Computed values

With MS1, we obtain for monoclinic Ca₂Al₂SiGeO₈F₂ (C2) a ΔE_f of -3.05 eV/atom.